DFT results

Q: What does r2SCAN give for an O atom (bonded to 2 In and 2 Ga; 3.20 Å from the defect) at interstitial H (charge -1; as H on metal; nearest metals Zn at 1.7 Å, Ga at 1.8 Å, Zn at 2.2 Å, Ga at 2.9 Å and Ga at 3.1 Å) in low-density amorphous structure of InGaZnO<sub>4</sub> at 5.53 grams per cubic centimetre (remark: such values missed their lab check; a learned potential made the glass; usually not the lowest form at this charge)?
A: The C_Q (e²qQ/h) of ¹⁷O is 2.92 MHz and the EFG asymmetry parameter η is 0.53.